Simulation summary

BiPt₉Sc₂ in P4/mmm by r²SCAN -> quadrupole coupling size (Bi) 140 MHz, highest NQR line (Bi) 23.4 MHz
Cs₂F₁₂NaRh₃ in R-3m by r²SCAN -> quadrupole coupling size (Na) 0.540 MHz, highest NQR line (Na) 0.270 MHz, field gradient Vzz (Rh) -11.9 ×10²¹ V/m², field gradient's asymmetry (Rh) 0.03
KLiPaTe3 in Cmcm by r2SCAN+rVV10 -> quadrupole coupling size (Li) 0.032 MHz, highest NQR line (Li) 0.017 MHz
Ni₂Rh₄Zn in C2/m by r²SCAN -> quadrupole coupling size (Zn) 2.85 MHz, highest NQR line (Zn) 0.829 MHz
NbPdRhRu in Pmmm by r²SCAN -> quadrupole coupling size (Pd) 34.5 MHz, highest NQR line (Pd) 9.65 MHz
CoCs₃F₉Zn₂ in R-3m by r2SCAN+U -> quadrupole coupling size (Co) 102 MHz, highest NQR line (Co) 21.9 MHz
AlCa₂O₆Sb in P2₁/c by r²SCAN -> quadrupole coupling size (Al) 0.463 MHz, highest NQR line (Al) 0.133 MHz, field gradient Vzz (Sb) 1.01 ×10²¹ V/m², field gradient's asymmetry (Sb) 0.99, quadrupole coupling size (Sb) 13.2 MHz, highest NQR line (Sb) 3.50 MHz
ordered Cs₀.₈K₀.₂F in I4/m by r²SCAN -> quadrupole coupling size (K) 2.98 MHz, highest NQR line (K) 1.49 MHz